r²SCAN run on tetragonal Al5ZrSc2 (I4/mmm) finished: average DOS within approximately ±0.2 eV of the Fermi level = 0.489 states/eV per atom
rev-vdW-DF2 run on tetragonal Al3InAu2 (P-4m2), neutral Au self-interstitial, vs. pure elements, 24 atoms/cell (remark: doubtful: it includes the strain energy of another functional's geometry) finished: formation energy E_f = 0.9 eV
HSE run on tetragonal SnZn2Se4 (P-42m), neutral Sn self-interstitial, 28-atom simulation cell finished: calculated maximum gap around the Fermi energy = 0.564 eV, calculated E_LUMO − E_HOMO = 0.564 eV
MS-PBEl run on Al2PAs (R-3m) (remark: doubtful: it includes the strain energy of another functional's geometry) finished: heat of formation = -0.3 eV/atom
HSE run on (100)-oriented tetragonal Pd3Pt4Sb surface (I4/mmm), 4.0 Å thick finished: E_vac − EF = 5.3 eV
PET-OMat-S (machine-learned potential) run on BeAg2SnS4 (I-4) finished: heat of formation = -0.5 eV/atom
r²SCAN run on (110)-oriented cubic RhSrKH6 surface (F-43m), 5.4 Å thick finished: calculated band gap = 3.8 eV
HSE run on tetragonal BaSe2S (P-421m) finished: calculated maximum gap around the Fermi energy = 1.971 eV, calculated E_LUMO − E_HOMO = 1.971 eV
LDA run on rhombohedral GaInSb2 (R3m), neutral Ga-on-In antisite (site 2 of 2), 32-atom simulation cell finished: average DOS within approximately ±0.4 eV of the Fermi level = 0.078 states/eV per atom
GGA-PBEsol run on orthorhombic PdNiSr6Ca2 (Amm2) finished: calculated density = 3.165 g/cm³, average nearest-neighbour interatomic distance = 2.851 Å, unit cell dimension a = 8.330 Å, cell parameter along the b axis = 8.340 Å, length of lattice vector c = 11.64 Å, Pd–neighbour distance averaged over the 6 closest atoms = 2.946 Å
LDA run on hexagonal NiS, P dopant on a S site, biaxial ε∥ = -1.5% on (0001), 16.7% P finished: average DOS within approximately ±0.4 eV of the Fermi level = 0.589 states/eV per atom
PET-OMAD-S (machine-learned potential) run on monoclinic Mo2TiHf5C4N4 (C2) finished: heat of formation = -1.2 eV/atom
GGA-PBEsol run on (110)-oriented orthorhombic Al3Ir surface (Pnma), 7.8 Å thick finished: average nearest-neighbour interatomic distance = 2.501 Å, film thickness (nucleus to nucleus) = 6.483 Å, separation of the closest pair of atoms = 2.404 Å
r²SCAN run on SrCuNiP2 (I-4m2), (100) surface, 10.0 Å film finished: average DOS within approximately ±0.2 eV of the Fermi level = 0.344 states/eV per atom
HSE run on monoclinic Al4Cu4WTa3 (Cm), neutral vacant Ta site (next to 5 Al, 7 Cu, 3 Ta and 1 W), 36-atom simulation cell finished: average DOS within approximately ±0.4 eV of the Fermi level = 0.326 states/eV per atom
DSH run on orthorhombic SnPbZn2Rb4 (Amm2), neutral Sn-on-Pb antisite, 32-atom simulation cell finished: calculated maximum gap around the Fermi energy = 0.924 eV, calculated E_LUMO − E_HOMO = 0.924 eV
r²SCAN run on Pd8Cu3 (C2/m) finished: average DOS within approximately ±0.4 eV of the Fermi level = 1.186 states/eV per atom
GGA-PBEsol run on tetragonal Mo4W5Nb (P4/mmm) finished: mean atomic volume = 16 Å3/atom
optPBE-vdW run on Sr2CuO2Cl2 (I4/mmm), neutral Sr vacancy, 35-atom cell, from the pure elements (remark: doubtful: it includes the strain energy of another functional's geometry) finished: formation energy E_f = 6.9 eV
HISS run on (010)-oriented monoclinic RbCl2F surface (Cm), 9.2 Å thick finished: calculated band gap = 5.1 eV
HSE run on ZnInPS (R3m), (11-20) surface, 16.0 Å film finished: valence band maximum below the vacuum level = 5.9 eV
GGA-PBEsol run on (110)-oriented tetragonal RhCaN surface (P4/mmm), 7.5 Å thick finished: average DOS within approximately ±0.2 eV of the Fermi level = 0.422 states/eV per atom
LDA run on (110)-oriented orthorhombic NiRh2Cs2S4 surface (Fmmm), 10.1 Å thick finished: highest spin magnetic moment among all atomic sites = 0.004 μB
PET-OMat-S (machine-learned potential) run on (100)-oriented tetragonal Cu4Ni4Pt surface (I4/mmm), 7.6 Å thick finished: surface formation energy = 2.0 J m-2
MS0 run on cubic Co7Hf4Ge6 (Im-3m), W dopant on a Co site (6-fold site), on 1 of 14 sublattice sites (remark: doubtful: it includes the strain energy of another functional's geometry) finished: substitution energy E_sub = 0.6 eV
r²SCAN run on (110)-oriented tetragonal Au4Ta surface (I4/mmm), 4.1 Å thick finished: surface formation energy = 1.4 J m-2
r²SCAN run on hexagonal Rh6ZrGe4 (P-6m2) finished: average DOS within approximately ±0.4 eV of the Fermi level = 0.446 states/eV per atom
r²SCAN run on orthorhombic NbRb3S2Te2 (Fmm2) finished: electron band mass = 1.08 m0
GGA-PBEsol run on CrRh2, (10-10) film, about 12 Å thick, with Ru for the outermost Rh finished: E_vac − EF = 4.9 eV
r2SCAN+D3(BJ) run on rhombohedral ZrSHCl (R3m) finished: mean atomic volume = 17 Å3/atom
HSE run on Ti2AlSn (P4/mmm) finished: average DOS within approximately ±0.4 eV of the Fermi level = 0.478 states/eV per atom
optB88-vdW run on CaIn5O8 (F-43m), Pb substituting for In (4-fold site), 1 in 20 finished: average DOS within approximately ±0.4 eV of the Fermi level = 0.077 states/eV per atom